Calculated properties

Formula, Case, Functional, Remark, Result
gas-phase reaction CoBr → Co + Br, -, ωB97M-V//PBE0-D3(BJ), -, "BDE at 298 K 290.2 kJ mol⁻¹; ΔG (298 K, 1 bar) 260 kJ mol⁻¹; ΔG (500 K, 1 bar) 240 kJ mol⁻¹; ΔG (700 K, 1 bar) 219 kJ mol⁻¹"
the gas-phase dissociation MoCl(OEt)⁻ → Mo(OEt)⁻ + Cl, -, ωB97M-V//ωB97X-D3(BJ), not checked against measurements, dissociation energy (T = 0 K) 5.02 eV
ferroelectric Pca2_1 Hf0.5Zr0.5O2(111) film sandwiched between Ru(0001) electrodes under short-circuit conditions, "6 cation planes thick, ordered alloy, hcp Ru strained to fit the film, abrupt single-domain model, polarization counted from cubic fluorite, with 1 O added for each outermost cation at its top interface, polarized away from the top interface", LDA on r2SCAN+rVV10 geometries, the same calculation in HSE06 missed its lab check, E_C − E_F at the interface that the polarisation points away from 2.21 eV; electron barrier height for polarization directed toward the interface 1.72 eV; p-type Schottky barrier with polarisation pointing away from the interface 1.70 eV; hole Schottky barrier height with polarization pointing toward the interface 2.19 eV
clean AlN(10-10) slab, "surface Al atom (bonded to 3 N, and to Cl of the adsorbate; level with the adsorbate-free surface's top heavy atom) beside reacted AlMe2Cl (split into CH3AlCl (on Al and N) and CH3 (on Al)), 1.08 nm⁻² coverage", r2SCAN on r2SCAN+rVV10 geometries, other products may be lower, "ground-state q_Bader(Al) 2.38 e; net Bader charge of the core-ionized aluminum atom, core-hole charge included 2.60 e"